Computed values

Sc2ZrNiCu2Al3 (Amm2), neutral C interstitial, 36-atom cell | DFT (PBEsol) | near-Fermi-level density of states (DOS, window half-width ≈ 0.4 eV): 0.603 states/eV per atom
TaPt3Se6Te2 (P3m1), Ga substituting for Pt (site 1 of 3), 1 in 9 | DFT-LDA | near-Fermi-level density of states (DOS, window half-width ≈ 0.4 eV): 0.389 states/eV per atom